Calculated properties

Q: What does HSEsol give for zinc-blende InP (F-43m) (+1.8% shear strain between [001] and [110])?
A: The calculated energy gap is 1.4 eV.
Experimentally, unstrained InP (zincblende, F-43m) has a band gap of 1.29 eV (300 K).

Task: estimate the mBEEF result for LuMoN$_3$ (Cmcm, No. 63) (remark: doubtful: it includes the strain energy of another functional's geometry).
Answer: formation energy per atom -1.0 eV per atom

Task: estimate the B1WC result for CoAsO$_4$ (C2/m, No. 12) (6 GPa).
Answer: calculated energy gap 3.5 eV

Q: What does SevenNet-0+D3(BJ) (machine-learned potential) give for Y$_2$SiMoO$_8$ (I$\bar{4}$, No. 82) ((001) in-plane biaxial strain of +2.4%)?
A: The strain-induced change in total energy is 11.27 meV per atom and the ⟨σ$_∥$⟩ (tension positive) is 6.172 GPa.

Task: estimate the PBEsol result for CaAuF$_5$ (P$\bar{1}$, No. 2) ((001) in-plane biaxial strain of +0.5%).
Answer: static relative permittivity 6

Task: estimate the PBEsol result for CsRbTeF6 (P3) (-0.5% biaxial strain in the (0001) plane).
Answer: strain-induced change in total energy 0.108 meV per atom and ⟨σ$_∥$⟩ (tension positive) -0.177 GPa

Task: estimate the HSE12 result for Zn$_6$S$_5$Se (P31m, No. 157).
Answer: calculated minimum vertical band gap 3.631 eV

Q: What does HSE06 give for HfNi$_4$Al$_3$ (P4/mmm, No. 123)?
A: The calculated energy gap is 0.0 eV.

Task: estimate the HSE06+D3 result for Li2HfCl6 (R-3).
Answer: volume 23 Å3/atom

Q: What does r2SCAN give for Sr$_4$GeS$_5$ (I4, No. 79)?
A: The harmonic mean of the directional hole effective masses is 1.806 m_0.

Q: What does HSE06 give for BaLuO$_6$Br (P312, No. 149)?
A: The calculated energy gap is 2.9 eV.

Task: estimate the HSE06 result for Ag2Pt3Zn (P4/mmm).
Answer: calculated energy gap 0.0 eV